DFT results

Q: What does HSE06+D3 give for ZrS3 (zirconium trisulfide) in P21/m (shear strain of +6.75% between the [001] and [010] directions)?
A: The electron effective mass is 0.66 mₑ.

Q: What does DFT-PBEsol give for a 2D slab of ordered W0.5Mo0.5S1.5Se0.5 (uniaxial strain of -1% in the sheet plane, transverse to the shortest primitive vector) (remark: doubtful)?
A: The electron effective mass is 0.48 mₑ.

Task: estimate the DFT-PBEsol result for Ba2ScBiSn2O9 in Cmmm.
Answer: electron effective mass 0.57 mₑ

Q: What does TASK give for Ga2B2P3Sb in R3m (+3% biaxial strain in the (0001) plane)?
A: The electron effective mass is 0.19 mₑ.

Task: estimate the r2SCAN+D4 result for C2H9N4O4P in Cc (at 3 GPa).
Answer: electron effective mass 3.69 mₑ

Task: estimate the DFT-PBEsol result for Hg4SnTe4Se in Cm (remark: doubtful: the gap is so narrow that the bands may be inverted).
Answer: electron effective mass 0.12 mₑ

Q: What does DFT (LDA) give for GaCl3 (gallium trichloride) in P21/c (under 8 GPa pressure)?
A: The electron effective mass is 0.62 mₑ.

Q: What does DFT (r2SCAN) give for Cs3SO4Br in P-43m?
A: The electron effective mass is 0.49 mₑ.

Task: estimate the rev-vdW-DF2 result for IrTeF in P3m1.
Answer: electron effective mass 1.18 mₑ

Q: What does rev-vdW-DF2 give for AgGaP2Se6 in P-31c (biaxially strained by +1% in the (0001) plane) (remark: doubtful: the gap is so narrow that the bands may be inverted)?
A: The electron effective mass is 0.16 mₑ.

Q: What does DFT (r2SCAN) give for ordered Mg0.4Zn0.6Se0.6Te0.4 in Cm?
A: The electron effective mass is 0.16 mₑ.

Task: estimate the hybrid DFT (HSE06) result for BeSiP2 in Amm2.
Answer: electron effective mass 0.28 mₑ